Calculated properties

r2SCAN meta-GGA gives MgZnO2 (Pmc21) with Mo on 6.25% of the Zn sites (1.3×10²¹ cm⁻³) (ordered alloy, periodic array of neutral dopants, at the undoped r2SCAN lattice, site symmetry 1, no spin-orbit coupling) (remark: not checked against measurements; another form is close in energy, and other methods may prefer it; dopant states pin the Fermi level, so the carrier count is an estimate) a CBM weight on Mo of 17 % and a CBM spin splitting (minority − majority) of 0.375 eV.